Simulation summary

| Formula | Symmetry | Case | Functional | Remark | Result |
|---|---|---|---|---|---|
| dissociation of adsorbed AlH$_3$(N(CH$_3$)$_3$) into adsorbed AlH$_2$(N(CH$_3$)$_3$) and an adsorbed H atom on the (110) surface of W | - | - | harmonic transition-state theory on r2SCAN+rVV10//rev-vdW-DF2 | the same calculation in rev-vdW-DF2 missed its lab check on barriers; it probably has a faster way to split | log10 of the forward rate constant in s⁻¹ at 200 °C 12.5; log10 of the forward rate constant in s⁻¹ at 300 °C 12.6; log10 of the forward rate constant in s⁻¹ at 400 °C 12.7; log10 of the backward rate constant in site⁻¹ s⁻¹ at 300 °C and unit coverages 10.7; log10 of the reactive sticking coefficient at 300 °C 0.0 |
| monoclinic HfO2 | P21/c | Ir on Hf's site, net spin 1 μB at charge 0 and 0 μB at charge -1 | HISS | the host also self-traps holes; from an extrapolated curve; such barriers missed their lab check, and real ones can be far lower | height of the crossing point above the initial-state minimum in the configuration coordinate diagram, hole capture at q = -1 1.40 eV |
| amorphous In-Ga oxide (In:Ga = 1:1) | - | O atom (bonded to 3 In and 1 Ga at 1.86 to 2.32 Å), defect-free, quenched sample 1 | HSE06 on r2SCAN geometries | such values missed their lab check; a learned potential made the glass | ¹⁷O quadrupolar coupling constant C_Q -2.83 MHz |
| Si-terminated hexagonal MoSi$_2$(10-11) covered with atomic molybdenum | - | 1.07 nm² surface supercell | RPBE//rev-vdW-DF2 | not checked against measurements; the surface itself rearranges; lies above a mixture of thinner and denser layers in rev-vdW-DF2; may be far too high, as forms that rebuild the surface were set aside | average formation energy per adsorbate with respect to solid Mo, 7.5 adsorbates/nm² 0.72 eV; average formation energy per adsorbate with respect to solid Mo, 9.4 adsorbates/nm² 0.65 eV |
| O(ads) on Ru(0001) precovered with acac (C5H7O2) at 1.9 ligands/nm² | - | 1.59 nm² cell, acac: acetylacetonate | r2SCAN+rVV10//rev-vdW-DF2 | the same calculation in rev-vdW-DF2 missed its lab check on clean surfaces; the clean surface's cell may differ in width | adsorption energy relative to that on the clean surface (positive = destabilized) 0.20 eV |
| amorphous Al$_2$O$_3$ with 7.2 OH/nm² | - | reaction SiMe3(NEt2) → SiMe3* + NEt2* (SiMe3(NEt2) = (diethylamino)trimethylsilane), 1.11 nm² supercell, gas pressure 10 Pa | transition-state theory on ωB97M-V//r2SCAN+rVV10 | r2SCAN+rVV10 missed its lab check on sticking probabilities; one patch of a glass that a learned potential made; the product can fall back, so it assumes a further step that takes 1 s; the slab has a lower form; with estimated vibrations | log10 of the net turnover frequency in s⁻¹ at 150 °C, neglecting competing reactions -9.6; log10 of the net turnover frequency in s⁻¹ at 250 °C, neglecting competing reactions -8.7; log10 of the net turnover frequency in s⁻¹ at 350 °C, neglecting competing reactions -9.6; log10 of the net turnover frequency in s⁻¹ at 450 °C, neglecting competing reactions -10.6 |
| MoBr* + * → Mo* + Br* on Si-terminated Mo$_3$Si(110), with * a surface site | - | - | harmonic transition-state theory on rev-vdW-DF2 | this method missed its lab check on barriers | log10 of the forward rate constant in s⁻¹ at 200 °C 3.4; log10 of the forward rate constant in s⁻¹ at 300 °C 5.0; log10 of the forward rate constant in s⁻¹ at 400 °C 6.1; log10 of the backward rate constant in site⁻¹ s⁻¹ at 300 °C and unit coverages 12.4 |
| bare (100)-oriented Si substrate with p(2×2)-ordered buckled dimers vs. an a-Al$_2$O$_3$ substrate with 7.2 surface OH groups/nm² | - | initial uptake of PH3 with no inhibitor, 10 Pa precursor partial pressure | transition-state theory on rev-vdW-DF2//r2SCAN+rVV10 (no better than guessing on published processes) | this method missed its lab check on sticking probabilities; first steps on ideal surfaces, not a film's selectivity; one patch of a glass that a learned potential made; the limits are for a further step that takes 1 s or no time; the slab has a lower form; this approach missed its lab check on selectivity; uptake on bare Si may be too low | lower-bound log10 uptake selectivity (rate on bare Si over rate on Al$_2$O$_3$) at 400 °C 6.7; lower-bound log10 uptake selectivity (rate on bare Si over rate on Al$_2$O$_3$) at 500 °C 4.1; lower-bound log10 uptake selectivity (rate on bare Si over rate on Al$_2$O$_3$) at 600 °C 2.1; log₁₀ of the bare Si to Al$_2$O$_3$ uptake-rate ratio at 400 °C (upper limit) 17.6; log₁₀ of the bare Si to Al$_2$O$_3$ uptake-rate ratio at 500 °C (upper limit) 16.0; log₁₀ of the bare Si to Al$_2$O$_3$ uptake-rate ratio at 600 °C (upper limit) 14.5 |